DFT results

Within HSEsol, spinel CdCr$_{2}$O$_{4}$ (remark: of the electrons alone, at long wavelengths) is found to have a refractive index of 2.12 and a birefringence of 0.000.
scheelite-type BaMoO4 (I41/a) was studied in HSEsol (remark: of the electrons alone, at long wavelengths), where its refractive index equals 1.82 and its birefringence equals 0.00672.
orthorhombic Sb$_{2}$Se$_{3}$ (Pnma, orthorhombic) was studied in r2SCAN+D3 (remark: of the electrons alone, at long wavelengths), where its refractive index equals 3.87 and its birefringence equals 1.11. As measured, Sb2Se3 (Pnma) has a refractive index of 5.132 (at 633 nm, crystalline state, ellipsometry).
Within PBE+D3, cubic SrTiO3 (Pm-3m) (remark: of the electrons alone, at long wavelengths) is found to have a refractive index of 2.50 and a birefringence of 0.000. Experiment gives SrTiO3 (Pm-3m) a refractive index of 2.417 (at 580 nm). Experiment gives SrTiO3 (phase not stated) a size of the birefringence of 0.0024 (single crystal, fully 18O-substituted, approximate low-temperature maximum, under 1.40 kV/cm along [110], rotating analyzer).
RbCoF3 (Pm-3m) was studied in PBE+D3 (remark: of the electrons alone, at long wavelengths), where its refractive index equals 1.77 and its birefringence equals 0.000. Measurements on it find a refractive index of 1.511 (at 589 nm).
rock-salt CaS (Fm-3m) was studied in HSE06+D3 (remark: of the electrons alone, at long wavelengths), where its refractive index equals 2.13 and its birefringence equals 0.000.
Within r²SCAN, BeAlSiO$_{4}$(OH) (P2$_{1}$/c, monoclinic) (remark: of the electrons alone, at long wavelengths) is found to have a refractive index of 1.65 and a birefringence of 0.0193. Experimentally, it has a refractive index of 1.655 (euclase, single crystal, at 589 nm, single value) and a size of the birefringence of 0.019 (euclase, single crystal, at 589 nm).
Within HSE, LiZnPO$_{4}$ (Cc, monoclinic) (remark: of the electrons alone, at long wavelengths) is found to have a refractive index of 1.57 and a birefringence of 0.00904.
BaFeF$_{4}$ (Cmc2$_{1}$, orthorhombic) was studied in revPBE (remark: of the electrons alone, at long wavelengths), where its refractive index equals 1.62 and its birefringence equals 0.0784.
CoBr2 (P-3m1) was studied in BLYP (remark: it relaxed far from the starting structure; of the electrons alone, at long wavelengths), where its refractive index equals 1.92 and its birefringence equals 0.841.
Within GGA-PBEsol, wurtzite BeO (remark: of the electrons alone, at long wavelengths) is found to have a refractive index of 1.77 and a birefringence of 0.0188. Experimentally, BeO (P63mc) has a refractive index of 1.719 (hexagonal, 293 K) and a size of the birefringence of 0.015 (bromellite, at 589 nm).
fluorite CdF$_{2}$ (on the r2SCAN+D4 structure) was studied in r²SCAN (remark: of the electrons alone, at long wavelengths), where its refractive index equals 1.63 and its birefringence equals 0.000. As measured, CdF2 (Fm-3m) has a refractive index of 1.53 (at 5500 nm).
Within GGA-PBE, chalcocyanite (CuSO$_{4}$) (remark: of the electrons alone, at long wavelengths) is found to have a refractive index of 2.66 and a birefringence of 0.402. Measurements on it find a refractive index of 1.733 (chalcocyanite, at 589 nm).
chalcopyrite ZnGeP2 (I-42d) was studied in revPBE+D3 (remark: of the electrons alone, at long wavelengths), where its refractive index equals 3.39 and its birefringence equals 0.0384. In experiments on it, the refractive index is 3.09 (chalcopyrite) and the size of the birefringence is 0.039 (single crystal, positive uniaxial).
Within HSE, BaTm$_{2}$CuO$_{5}$ (Pnma, orthorhombic) (on the HSE06+D3 structure) (remark: of the electrons alone, at long wavelengths) is found to have a refractive index of 2.05 and a birefringence of 0.0554.
Within HSEsol, NbSbO4 (Pna21) (remark: of the electrons alone, at long wavelengths) is found to have a refractive index of 2.30 and a birefringence of 0.0427. Experiment gives NbSbO4 (Pna21) a refractive index of 2.3977 (stibiocolumbite, at 589 nm, least principal value, natural mineral, may contain Ta).
Within r²SCAN, YVO$_{4}$ (I4$_{1}$/amd, tetragonal) (on the r2SCAN+D4 structure) (remark: of the electrons alone, at long wavelengths) is found to have a refractive index of 1.99 and a birefringence of 0.188. Experimentally, YVO4 (I41/amd) has a refractive index of 2.1 (tetragonal, single crystal, average index) and a size of the birefringence of 0.2225 (single crystal, at 633 nm, 298 K).
Within revPBE, γ'-Bi$_{2}$MoO$_{6}$ (remark: it relaxed far from the starting structure; of the electrons alone, at long wavelengths) is found to have a refractive index of 2.07 and a birefringence of 0.0648.
Within BLYP, rock salt PbTe (Fm$\bar{3}$m, cubic) (remark: of the electrons alone, at long wavelengths) is found to have a refractive index of 4.88 and a birefringence of 0.000. Measurements on it find a refractive index of 5.67 (n_infinity, electronic long-wavelength limit).
Within PBE0, BaZnF4 (Cmc21) (remark: of the electrons alone, at long wavelengths) is found to have a refractive index of 1.51 and a birefringence of 0.0317. Experimentally, BaZnF4 (Cmc21) has a refractive index of 1.524 (at 530 nm, greatest principal value).
NaI (Fm$\bar{3}$m, cubic) was studied in revPBE (remark: of the electrons alone, at long wavelengths), where its refractive index equals 1.77 and its birefringence equals 0.000. Measurements on it find a refractive index of 1.85 (298 K, Tl-activated).
Within r2SCAN+D3, tetragonal KN$_{3}$ (remark: of the electrons alone, at long wavelengths) is found to have a refractive index of 1.59 and a birefringence of 0.226. Measurements on it find a size of the birefringence of 0.14 (at 589 nm, approximate value).
BaY$_{2}$ZnO$_{5}$ (Pnma, orthorhombic) was studied in r2SCAN+D3 (remark: of the electrons alone, at long wavelengths), where its refractive index equals 2.05 and its birefringence equals 0.0211.
Within r²SCAN, X2-Y$_{2}$SiO$_{5}$ (C2/c, monoclinic) (on the r2SCAN+rVV10 structure) (remark: of the electrons alone, at long wavelengths) is found to have a refractive index of 1.82 and a birefringence of 0.0288. Experiment gives it a refractive index of 1.8 (monoclinic C, single crystal).